tetragonal Y2Rh3ZnSi4 (No. 115) | r²SCAN | bare Drude plasma energy: 4.45 eV | minimum unscreened plasma energy over polarizations: 2.90 eV | lowest plasmon frequency: 17.52 eV | plasmonic figure of merit −ε′/ε″ at 633 nm: 0.43 | solar absorptance αs (opaque): 39 % | VLT (10 nm film): 39 %
orthorhombic SrMgGe (No. 62) | r²SCAN | volume per atom: 26 Å3/atom
orthorhombic Ca2Ni5Si4 (No. 69) | r²SCAN | C_abs/V of a small sphere in water (400–700 nm): 21 μm²/μm³ | C_abs/V of a small sphere in water (700–1350 nm): 7.2 μm²/μm³
orthorhombic LiMgInO3 (No. 44) | r²SCAN | average QTAIM atomic volume of Li: 3.1 Å³ | average QTAIM atomic volume of Mg: 4.6 Å³ | average QTAIM atomic volume of In: 11.1 Å³ | average QTAIM atomic volume of O: 14.2 Å³
Cs2BiPuO6 (Fm-3m) | r2SCAN+U | ΔHf: -2.0 eV per atom
tetragonal Hf2Pd2Au2InAl (No. 115) | r²SCAN | C11: 214 GPa | C12: 106 GPa | C13: 150 GPa | C33: 171 GPa | C44: 55.5 GPa | C66: 10.2 GPa
tetragonal SrMgSn3 (No. 119) | r²SCAN | C11: 45.2 GPa | C12: 30.2 GPa | C13: 37.0 GPa | C33: 66.4 GPa | C44: 2.1 GPa | C66: 7.4 GPa
monoclinic Y2RhGe (No. 11) | r²SCAN | Y-4d N(EF) per eV per Y atom: 0.54 | Rh-4d N(EF) per eV per Rh atom: 0.41 | Ge-4s N(EF) per eV per Ge atom: 0.027 | Ge-4p N(EF) per eV per Ge atom: 0.68
monoclinic YbMgF4 (No. 15) | r²SCAN | average QTAIM atomic volume of Yb: 14.5 Å³ | average QTAIM atomic volume of Mg: 4.7 Å³ | average QTAIM atomic volume of F: 14.2 Å³
Y4Ir3Ga16 (P4/mmm) | r²SCAN | bare Drude plasma energy: 2.87 eV | minimum unscreened plasma energy over polarizations: 1.94 eV | lowest plasmon frequency: 14.87 eV | solar absorptance αs (opaque): 44 % | VLT (10 nm film): 17 % | spectral width of the hyperbolic regime: 0.00 eV
orthorhombic ZrFe4Si2 (No. 58) | r²SCAN | average QTAIM atomic volume of Zr: 13.9 Å³ | average QTAIM atomic volume of Fe: 12.1 Å³ | average QTAIM atomic volume of Si: 15.8 Å³
tetragonal Zr3Al5 (No. 139) | r²SCAN | 4d-projected electron count per Zr site in the occupied bands: 3.3 | EF-referenced center of mass of the occupied Zr 4d partial DOS: -2.03 eV | 3p-projected electron count per Al site in the occupied bands: 2.1 | EF-referenced center of mass of the occupied Al 3p partial DOS: -3.30 eV
orthorhombic La3Cu6Ga5 (No. 71) | r²SCAN | spectral width of the hyperbolic regime: 0.00 eV | mean interband ε″ (800–2500 nm): 43
monoclinic Li4RuSbO6 (No. 5) | r²SCAN | effective hole mass along a direction 2° from the a axis: 4.9 m_0
monoclinic La2NiInO6 (No. 14) | r2SCAN+U | absolute value of the nuclear quadrupole coupling constant of nickel: 12.5 MHz | highest NQR transition frequency for Ni: 6.27 MHz | principal component of the electric field gradient at the indium site: -7.33 ×10²¹ V/m² | In quadrupolar asymmetry parameter ηQ: 0.29 | absolute value of the nuclear quadrupole coupling constant of indium: 137 MHz | highest NQR transition frequency for In: 22.6 MHz
orthorhombic Zn5Ga2 (No. 72) | r²SCAN | C_abs/V of a small sphere in water (400–700 nm): 4.9 μm²/μm³ | C_abs/V of a small sphere in water (700–1350 nm): 1.3 μm²/μm³